Calculated properties

When a Zn atom (neighbours O at 1.94, 1.95, 1.96 and 2.07 Å; nearest metal Ga at 2.63 Å; 4.95 Å from the defect) at an O vacancy holding one H (charge 0; as H on metal; the missing O was bonded to 2 In and 1 Ga; nearest metals Ga at 2.0 Å, In at 2.3 Å, In at 2.9 Å, Ga at 3.0 Å and In at 3.5 Å) in a-InGaZnO₄ at a low density of 5.24 g/cm³ is calculated with r2SCAN meta-GGA (remark: a learned potential made the glass; it may ionize in a larger cell; this form is never the stable one in HSE06), the net s spin on the atom (in its PAW sphere) is 0.006 electrons, the net p spin on the atom (in its PAW sphere) is 0.004 electrons and the net d spin on the atom (in its PAW sphere) is 0.010 electrons.